First-principles data

Compound; Symmetry; Case; Method; Remark; Result
m-HfO2; -; tantalum–calcium complex (Ta_Hf–Ca_Hf), lowest-energy structure taken separately for each charge; HSE06; "the pair may not be bound; the supercell may bias an open shell's anisotropy; not checked against measurements"; "change in formation energy at a hydrostatic volume change of +1.5% (charge -3, Fermi level at the valence band top) -188 meV; change in formation energy at -2% biaxial strain in the (001) plane (charge -3, Fermi level at the valence band top) 546 meV; change in formation energy at +2% biaxial strain in the (001) plane (charge -3, Fermi level at the valence band top) -487 meV; change in formation energy at -1% strain under uniaxial stress along [100] (charge -3, Fermi level at the valence band top) 176 meV; change in formation energy at +1% strain under uniaxial stress along [100] (charge -3, Fermi level at the valence band top) -176 meV"
Cu2O; Pn-3m; Cl on O's site next to a vacancy of Cu, in its lowest form at each charge; HSE06; "the supercell may bias an open shell's anisotropy; a charge isn't stable at this strain; not checked against measurements"; "change in formation energy at a hydrostatic volume change of +1.5% (charge -1, Fermi level at the valence band top) 39 meV; change in formation energy at -2% biaxial strain in the (001) plane in the most favourable orientation (charge -1, Fermi level at the valence band top) -86 meV; change in formation energy at +2% biaxial strain in the (001) plane in the most favourable orientation (charge -1, Fermi level at the valence band top) -84 meV; change in formation energy at -1% strain under uniaxial stress along [110] in the most favourable orientation (charge -1, Fermi level at the valence band top) -40 meV; change in formation energy at +1% strain under uniaxial stress along [110] in the most favourable orientation (charge -1, Fermi level at the valence band top) -28 meV"